HSE06 gives a complex of Ta at the Hf position and Sc at the Hf position in monoclinic hafnium dioxide (charge +1, spin 1/2, about C1 symmetry, nucleus: Ta with 7 O at 1.94 to 2.23 Å, part of the defect, 5.35 Å from the atom with the most spin) (remark: transition-metal guests' couplings missed their lab check; the isotropic part lacks core polarization; in a test radical the isotropic part was over 25% off the all-electron value) an axial component b of the ¹⁸¹Ta hyperfine tensor (A∥ = A_iso + 2b) of 0.05 MHz.

harmonic transition-state theory on RPBE//rev-vdW-DF2 predicts that the reaction Ir(CH2CH)(acac)* → Ir(acac)* + CH2CH* on Ir(100) (acac: acetylacetonate) has a log10 of the forward rate constant in s⁻¹ at 200 °C of 8.9, a log10 of the forward rate constant in s⁻¹ at 300 °C of 9.8, a log10 of the forward rate constant in s⁻¹ at 400 °C of 10.5 and a log10 of the reverse rate constant in s⁻¹ at 300 °C, per site at unit coverages of 7.9.

r2SCAN gives Mn_Ru at the Σ5(210)[001] STGB in RuAl (CsCl structure) (2.51 solute atoms per nm²) a min. Mn-Al interatomic distance, d_min of 2.49 Å, a min. Mn-Ru interatomic distance, d_min of 2.51 Å, a minimum Mn-Mn distance of 2.98 Å, an expansion normal to the boundary relative to the clean boundary of -0.03 Å and a magnetic moment of the Mn solute of 3.47 μ_B.

rev-vdW-DF2 gives the surface reaction SiHCl3_ad → SiHCl2_ad + Cl_ad on Si-terminated NbSi2(10-12) in the presence of 5.2 coadsorbed I per nm² (1.53 nm² cell) (remark: not checked against measurements; the surface itself rearranges) an energy change of the surface reaction, each species adsorbed on its own of -0.51 eV.

RPBE predicts that a 4-atom Sn cluster on H-terminated Ru(0001), H in fcc sites at full monolayer coverage (unreacted with the surface) (remark: the same calculation in r2SCAN+rVV10 missed its lab check; the heaped form may be barely stable, or a saddle) has an E(heaped or upright) − E(flat-lying) of 1.45 eV.

r2SCAN ΔSCF on r2SCAN+rVV10 geometries gives an N atom (in C2H6N; bonded to 2 C, and to Si of the surface) of the adsorbed product of the step SiMe3(NMe2) → SiMe3* + NMe2* on clean α-quartz SiO2(0001), reconstructed with Si–O–Si bridges (coverage 0.70 per nm²) (remark: not checked against measurements; the product may have lower forms) a XPS chemical shift of N 1s with respect to N bonded to 2 C and one Si in gaseous (dimethylamino)trimethylsilane of 0.41 eV, a N 1s XPS binding energy shift due to initial-state effects, relative to N attached to 2 C and Si in N-(trimethylsilyl)dimethylamine (TMSDMA) vapor of 1.32 eV and an electronic relaxation component of the N 1s core-electron binding energy (CEBE) shift from N coordinated by 2 C and one Si in gas-phase N,N-dimethyltrimethylsilylamine of -0.91 eV.

HSE06 gives Ti at the Y position in cubic yttrium(III) oxide (on the Y site with 6 O neighbours at a mean 2.28 Å, net spin 1 μB at charge +2 and 0 μB at charge +1, in a metastable form at charge +1) (remark: the host itself traps this carrier about as well) an E(2+/1+) - E_VBM of 0.40 eV and an E_CBM - E(2+/1+) of 5.26 eV.

HSE06 predicts that W on Hf's site next to interstitial H in HfZrO4 (Pc) (polar orthorhombic phase, Hf and Zr in alternate (001) planes, charge 0, spin 1/2, about C1 symmetry, nucleus: W with 1 H at 1.65 Å and 7 O at 2.05 to 2.22 Å, part of the defect and with the most spin) (remark: transition-metal guests' couplings missed their lab check; much of the isotropic part may be the PAW potential's error; the PAW potential made test molecules' isotropic parts too large; the orbital term is left out, and may be large; the isotropic part lacks core polarization; in a test radical the isotropic part was over 25% off the all-electron value) has a ¹⁸³W A-tensor principal component with the smallest absolute value of -172 MHz, a principal ¹⁸³W hyperfine coupling constant (second largest in magnitude) of -190 MHz and a tungsten-183 hyperfine interaction tensor eigenvalue of greatest magnitude of -284 MHz.

PBEsol ΔSCF on r2SCAN+rVV10 geometries gives a C atom (in CH3; bonded to 3 H, and to Al of the surface; one of 2 alike) of the adsorbed product of the step AlMe2* → AlMe* + Me* (earlier: AlMe3 monomer dissociates at its bond to Me) on bare (111)-oriented aluminum surface (coverage 0.91 per nm²) (remark: its lab check passed, but had no case like this; the product may have lower forms) a C 1s core-level binding energy (CLBE, Fermi-level reference, aligned to one measured peak) of 283.23 eV.

r2SCAN ΔSCF predicts that amorphous In-Zn oxide (In:Zn = 1:3) (defect-free, quenched sample 7) (remark: such values missed their lab check; a learned potential made the glass) has a change in the mean O 1s − In 3d binding energy difference relative to crystalline In2O3 of 0.01 eV and a change in the mean O 1s − Zn 2p binding energy difference relative to crystalline ZnO of -0.46 eV.

HSE06 on r2SCAN geometries gives an O atom (bonded to 2 In and 1 Ga; 3.73 Å from the defect) at an O vacancy (charge +2; the missing O was bonded to 2 In and 1 Ga; nearest metals Ga at 1.7 Å, In at 2.1 Å, In at 2.3 Å, In at 3.2 Å and Ga at 3.3 Å) in amorphous In-Ga-Zn-O (In:Ga:Zn = 3:1:1) (remark: such values missed their lab check; a learned potential made the glass) a NQCC C_Q for ¹⁷O of 6.03 MHz.

CCSD(T)//ωB97X-D3(BJ) predicts that the gas-phase dissociative ionization e⁻ + SnCl2(SMe2) → SnCl2 + Me2S⁺ + 2 e⁻ (remark: not checked against measurements) has a thermodynamic threshold (T = 0 K) of 9.48 eV.